| compound | space group | theory | remark | result |
|---|---|---|---|---|
| SnLa2 | I4/mmm, No. 139 | r²SCAN | - | formation energy -0.69 eV atom⁻¹ |
| GaNiCo2 | Cmcm, No. 63 | r²SCAN | - | formation energy -0.12 eV atom⁻¹ |
| CaSc2Cu3 | P4/mmm | r²SCAN | - | 11 component of the elastic stiffness tensor in Voigt notation 107 GPa; 12 component of the elastic stiffness tensor in Voigt notation 54.0 GPa; 13 component of the elastic stiffness tensor in Voigt notation 48.7 GPa; 33 component of the elastic stiffness tensor in Voigt notation 126 GPa; 44 component of the elastic stiffness tensor in Voigt notation 28.7 GPa; 66 component of the elastic stiffness tensor in Voigt notation 42.3 GPa |
| CdCu2GeSe3S | Cm, No. 8 | r²SCAN | - | germanium electric field gradient (V_zz) -0.53 ×10²¹ V/m²; electric field gradient asymmetry η at the germanium nucleus 0.89; Ge NQCC (absolute value) 2.49 MHz; highest-frequency Ge NQR line 0.387 MHz; sulfur electric field gradient (V_zz) 11.6 ×10²¹ V/m²; electric field gradient asymmetry η at the sulfur nucleus 0.15 |
| LaCN2F | Cmcm, No. 63 | r²SCAN | - | energy separation between the two highest valence bands 0.43 eV |
| LiSbS2 | C2/c, No. 15 | r²SCAN | - | 44 component of the elastic stiffness tensor in Voigt notation 10.3 GPa; 55 component of the elastic stiffness tensor in Voigt notation 26.8 GPa; 66 component of the elastic stiffness tensor in Voigt notation 22.8 GPa; 15 component of the elastic stiffness tensor in Voigt notation 2.1 GPa; 25 component of the elastic stiffness tensor in Voigt notation 0.2 GPa; 35 component of the elastic stiffness tensor in Voigt notation 12.8 GPa |
| BaLa5In3 | P-62m | r²SCAN | - | spontaneous magnetization 0.073 T; Fermi-level spin polarization 47 % |
| Al5Au2Y | Immm, No. 71 | r²SCAN | - | average atomic basin volume of yttrium from Bader analysis 16.6 Å³; average atomic basin volume of gold from Bader analysis 35.5 Å³; average atomic basin volume of aluminum from Bader analysis 12.1 Å³ |
| Bi3Y6Sb2Se | C2/m, No. 12 | r2SCAN+rVV10 | - | average atomic basin volume of yttrium from Bader analysis 17.0 Å³; average atomic basin volume of bismuth from Bader analysis 43.4 Å³; average atomic basin volume of antimony from Bader analysis 42.2 Å³; average atomic basin volume of selenium from Bader analysis 35.5 Å³ |
| Nb3Mo7 | C2/m | r²SCAN | - | density of states at the Fermi level 0.47 per eV per atom |
| Sc2RhGe2 | C2/m | r²SCAN | - | PDOS(E_F) of scandium 3d orbitals per eV per atom of Sc 0.57; PDOS(E_F) of rhodium 4d orbitals per eV per atom of Rh 0.42; PDOS(E_F) of germanium 4s orbitals per eV per atom of Ge 0.011; PDOS(E_F) of germanium 4p orbitals per eV per atom of Ge 0.19 |
| Eu2Sr2SbAsO | I4mm, No. 107 | r2SCAN+rVV10 | - | average atomic basin volume of strontium from Bader analysis 21.7 Å³; average atomic basin volume of europium from Bader analysis 19.8 Å³; average atomic basin volume of antimony from Bader analysis 52.2 Å³; average atomic basin volume of arsenic from Bader analysis 44.6 Å³; average atomic basin volume of oxygen from Bader analysis 14.7 Å³ |
| MnRhZn2 | I4/mmm | r²SCAN | - | spontaneous magnetization 0.91 T; Fermi-level spin polarization -14 % |
| Sn4BiAc3O14 | R-3m, No. 166 | r²SCAN | - | Bi 6s PDOS per atom integrated over occupied states 1.8; Bi 6s-band center vs. VBM (occupied states) -7.62 eV; Bi 6p PDOS per atom integrated over occupied states 1.3; Bi 6p-band center vs. VBM (occupied states) -3.08 eV; Ac 6d PDOS per atom integrated over occupied states 1.0; Ac 6d-band center vs. VBM (occupied states) -2.27 eV |
| NpLiCs2I6 | R-3m, No. 166 | r2SCAN+U | - | absolute local spin moment on Np including SOC 3.72 μ_B; total spin magnetization with SOC 3.89 μB per formula unit |
| Zn7Ag5 | C2/m, No. 12 | r²SCAN | - | spectral width of the hyperbolic regime 0.00 eV; average imaginary part of the interband relative permittivity (800–2500 nm) 40 |
| Fr2GeSe4 | C2/m, No. 12 | r2SCAN+rVV10 | - | d_NN(Ge–Se) 2.29 angstrom; Se–Se nearest-neighbor distance 2.37 angstrom; d_NN(Fr–Se) 3.70 angstrom |
| CdAg2SiTe2Se2 | C2, No. 5 | r2SCAN+rVV10 | - | 46 component of the elastic stiffness tensor in Voigt notation -0.8 GPa |
| Ba3ZnAl4 | Pmmn | r²SCAN | - | unscreened free-carrier plasma energy ħω_p 2.04 eV; minimum unscreened ħω_p over polarizations 1.02 eV; lowest plasmon energy ħω_pl 10.05 eV; solar absorptance α_s (opaque) 49 %; VLT (10 nm film) 25 %; spectral width of the hyperbolic regime 0.00 eV |
| IrCa3Si3 | Cmcm, No. 63 | r²SCAN | - | density of states at the Fermi level with spin-orbit coupling 0.42 per eV per atom; cohesive energy with SOC 4.49 eV atom⁻¹ |
| Y2Sc3Cu2 | C2/m | r²SCAN | - | PDOS(E_F) of yttrium 4d orbitals per eV per atom of Y 0.81; PDOS(E_F) of scandium 3d orbitals per eV per atom of Sc 0.66; PDOS(E_F) of copper 3d orbitals per eV per atom of Cu 0.066 |
| Ti2Mg | Cmcm, No. 63 | r²SCAN | metallic, and in good metals electrons carry most of the heat | bulk-to-shear modulus ratio 1.81; v_l 6.17 km/s; v_t 3.48 km/s; average acoustic velocity 3.87 km/s; θ_Debye 433 K; minimum lattice thermal conductivity 1.0 W m⁻¹ K⁻¹ |
| CuSr2SbP | Cmc21, No. 36 | r2SCAN+rVV10 | - | P 3p PDOS per atom integrated over occupied states 4.7; centroid of the occupied P 3p PDOS (E_F = 0) -1.99 eV |
| KRb3Cs4H8 | R-3m, No. 166 | r2SCAN+rVV10 | - | rubidium electric field gradient (V_zz) 2.14 ×10²¹ V/m²; electric field gradient asymmetry η at the rubidium nucleus 0.43; Rb NQCC (absolute value) 6.91 MHz; highest-frequency Rb NQR line 3.56 MHz; potassium electric field gradient (V_zz) 0.58 ×10²¹ V/m²; electric field gradient asymmetry η at the potassium nucleus 0.00 |
| SnIn3Sc4 | Pmma, No. 51 | r²SCAN | - | ρλ along the worst axis 27.7 ×10⁻¹⁶ Ω m²; transport spin polarisation -11 % |
| CoLi4GeO6 | C2, No. 5 | r2SCAN+U shifted to the HSE06 gap | - | long-wavelength index of refraction 2.15; electronic contribution to the dielectric constant 4.63; index of refraction n for 589 nm light 2.28; zero-frequency electronic birefringence Δn(0) 0.207; Δn at 589 nm 0.272; reciprocal dispersive power 11 |
| In4CaSrO8 | R3m, No. 160 | r2SCAN with spin–orbit coupling | - | SOC-corrected r2SCAN band gap 1.25 eV |
| CdBeSe2 | Pna21 | r²SCAN | - | 11 component of the elastic stiffness tensor in Voigt notation 98.4 GPa; 12 component of the elastic stiffness tensor in Voigt notation 48.3 GPa; 13 component of the elastic stiffness tensor in Voigt notation 34.6 GPa; 22 component of the elastic stiffness tensor in Voigt notation 107 GPa; 23 component of the elastic stiffness tensor in Voigt notation 40.9 GPa; 33 component of the elastic stiffness tensor in Voigt notation 122 GPa |
| MnCu2S3 | Cmc21, No. 36 | r²SCAN | - | volume 18.2 Å3/atom |
| La6CoIn2C | R-3 | r²SCAN | - | unscreened free-carrier plasma energy ħω_p 2.27 eV; minimum unscreened ħω_p over polarizations 2.16 eV; lowest plasmon energy ħω_pl 11.05 eV; solar absorptance α_s (opaque) 45 %; VLT (10 nm film) 23 %; spectral width of the hyperbolic regime 0.00 eV |
| CdAtBr | P21/m, No. 11 | r2SCAN+rVV10 | - | average atomic basin volume of cadmium from Bader analysis 18.5 Å³; average atomic basin volume of astatine from Bader analysis 46.8 Å³; average atomic basin volume of bromine from Bader analysis 37.2 Å³ |
| Pd2CaSb | R-3m, No. 166 | r²SCAN | - | density of states at the Fermi level with spin-orbit coupling 0.45 per eV per atom |